Simulation summary

Crystal, Space group, Case, Functional, Remark, Result
Cs4KClI4, Immm, -, revTPSS, doubtful: it includes the strain energy of another functional's geometry, "energy of mixing ΔE_mix (reference states: Cs5ClI4 and K5ClI4, both in space group Immm) 5.655 meV/atom"
MAX-phase Nb2GaC, -, "ε_biax = +2.4% in the (11-20) plane, all other strains zero", r2SCAN meta-GGA, -, average nearest-neighbour interatomic distance 2.372 angstrom; smallest first-neighbour distance of niobium 2.198 angstrom; largest Nb–ligand distance in the first coordination shell 2.222 angstrom
orthorhombic SiS, Cmc2_1, +3% biaxial strain parallel to (010), rVV10, without LO-TO splitting, highest optical phonon frequency at Γ 542 cm-1
HfSi7, Fm-3m, -, HSE06 hybrid DFT, -, calculated energy gap 0.0 eV
cubic Mn3Rh, Pm-3m, +2.25% biaxial strain parallel to (001), optB88-vdW, "doubtful: the cells may be in different spin or electronic states, so their differences needn't come from the stated change; without LO-TO splitting", highest optical phonon frequency at Γ 199 cm-1
FeB-type TiSi, -, +1.6% biaxial strain parallel to (100), PET-MAD-S 1.6 (machine-learned potential), without LO-TO splitting, highest optical phonon frequency at Γ 429 cm-1
orthorhombic Pt2AgB, Cmmm, -, r2SCAN meta-GGA, -, density ρ 14.35 g/cm3; average nearest-neighbour interatomic distance 2.148 angstrom; lattice parameter a 4.853 angstrom; lattice parameter b 8.121 angstrom; c 2.987 angstrom; average distance from the Ag site to its first coordination shell 2.427 angstrom
rhombohedral ordered Hg0.4Zn0.6S0.2Se0.8, R3m, -, Stillinger-Weber (force field), -, bulk elastic modulus 64 GPa